Simulation summary

| compound | space group | measured | functional | birefringence | index of refraction (n) |
|---|---|---|---|---|---|
| Al6 N4 O3 | P6_3/mmc | - | r²SCAN, of the electrons alone, at long wavelengths | 0.038 | 1.944 |
| galena (PbS) | Fm-3m | refractive index = 4.1 (bulk) | HSE06, of the electrons alone, at long wavelengths | 0.000 | 3.614 |
| Ca1 N3 O3 Ta2 Y1 | R3 | - | HSE06, of the electrons alone, at long wavelengths | 0.282 | 2.519 |
| lithium niobate | R3 | LiNbO3 (R3c): size of the birefringence = 0.09 (single crystal, at 589 nm), refractive index = 2.2 (average index) | HSE06, of the electrons alone, at long wavelengths | 0.082 | 2.146 |